{"formula": "Li3FeAl2O6", "sg": "I-42d", "xc": "r²SCAN+U", "compression modulus [GPa]": 98}
{"formula": "Y₃KO₄F₂", "sg": "P3̄m1", "xc": "r²SCAN+rVV10", "average volume per atom [A^3/atom]": 14.8}
{"formula": "TaW17MoS35", "sg": "Cm", "xc": "r²SCAN+rVV10", "calculated band gap [eV]": 0.51}
{"formula": "Mo₃MgF₂₀", "sg": "P2₁/c", "xc": "r²SCAN+U+rVV10", "average volume per atom [A^3/atom]": 13.6}